| Compound | Space group | Case | Method | Remark | Result |
|---|---|---|---|---|---|
| diamond-cubic Ge | Fd-3m | Bi on Ge's site next to a vacancy of Ge, net spin 1 μB at charge 0 and 2 μB at charge -1 | HSE06 | the spin is unsure; depends on the cell's size | mass-weighted displacement ΔQ between the charge states (0/-1) 0.83 amu^½ Å; largest displacement of an atom between the charge states (0/-1) 0.03 Å |
| gaseous Si(CH2SiMe3)Cl3 | - | name: trichloro(trimethylsilylmethyl)silane | ωB97X-D3(BJ) | - | zero-point energy 3.963 eV |
| AlMe3 adsorbed on Si0.5Ge0.5(100)-(2×1), with one H on each dimer atom | - | coverage 0.82 per nm², intact | RPA@PBEsol//r2SCAN+rVV10 | not checked against measurements; one random arrangement of the alloy; counts from the monomer, though the vapour can be largely dimers; at best metastable, as a reacted form is lower in r2SCAN+rVV10 | adsorption energy (negative if bound) -0.42 eV |
| anatase TiO2 | I41/amd | Mn on Ti's site, with the pure elements as reservoirs | r2SCAN with HSE06 band edges | not checked against measurements | formation energy with Fermi level in mid gap 4.24 eV; most stable charge with Fermi level in mid gap 0.00 e |
| clean W(110) | - | reaction AlMe3 → AlMe2* + Me* (AlMe3 = trimethylaluminium) at a full inhibitor layer of butanethiol (bound by BuSH → C4H9* + S* + ½ H2; 2.7 per nm²), less one molecule per cell,, lateral cell area: 1.48 nm² | optB88-vdW//r2SCAN+rVV10 | not checked against measurements; from a constrained structure, not a true saddle | transition-state energy (relative to the separated reactants) -1.56 eV |
| structurally rearranged OH-functionalized amorphous InGaZnO4 surface following OH-to-Br ligand exchange at 6.9 nm⁻² | - | removal of one surface atom as ZnBr2(g), lateral cell area of 1.16 nm² | rev-vdW-DF2//r2SCAN+rVV10 | not checked against measurements; a rebuilt layer, which a real surface needn't reach; an upper bound; one patch of a glass that a learned potential made | removal energy (at the easiest site found, with any ligands taken from the surface) 2.15 eV |
| the reaction CH3N(C)CHCH(O)N(CH)CH3* → CH3N(C)CH(O)CHN(C)CH3* + H* on Co(0001) | - | - | r2SCAN+rVV10//rev-vdW-DF2 | not checked against measurements; its magnetic state may differ from rev-vdW-DF2's | reaction energy (each species adsorbed separately) -0.50 eV |
| amorphous In-Ga-Zn oxide (In:Ga:Zn = 4:2:3) | - | - | HSE06 | a learned potential made the glass | share of the highest filled state on In 2 %; share of the highest filled state on Ga 1 %; share of the highest filled state on Zn 9 %; share of the highest filled state on O 88 % |